Simulation summary

Formula; System; Functional; Remark; Initial-state Bader charge of C (no core hole) [e]; Final-state partial charge on C from Bader analysis, including the charge of the core hole [e]; ΔN_Bader of the adsorbate (core-hole state minus ground state, overestimates charge transfer); Initial-state C 1s CLS range over like atoms (max − min) [eV]
amorphous SiO2 with 4.1 OH per nm²; "C atom (in C2H7NSi; bonded to 3 H and N; one of 2 alike) of the adsorbed product of the step O-H* + O-SiH(NMe2)2* → (O)2SiH(NMe2)* + HNMe2 (earlier: SiH(NMe2)3 binds at O-H and loses NMe2 as HNMe2), coverage 0.69 per nm²"; r2SCAN on r2SCAN+rVV10 geometries; "one small patch, and a learned potential made the glass; the surface is metastable, as it has a lower form; the product may have lower forms"; 0.39; -0.75; 0.08; 0.07